Calculated properties

Pd on Hf's site in amorphous Hf41Si11N48, mean over sites; RPBE on r2SCAN geometries (remark: not checked against measurements; a learned potential made the glass; some hops don't start from their lowest state; only 1 site gave a value; sites were chosen for an easy hop of the host's atom); attractive interaction energy with a neighbouring Hf vacancy (negative if repulsive): -1.08 eV
Al at an Hf site in a-Hf$_{41}$Si$_{11}$N$_{48}$, sample mean, one value per site; PBEsol on r2SCAN geometries (remark: not checked against measurements; a learned potential made the glass; some hops differ from the host atom's; only 2 sites gave a value; sites were chosen for an easy hop of the host's atom); attractive interaction energy with a neighbouring Hf vacancy (negative if repulsive): -0.06 eV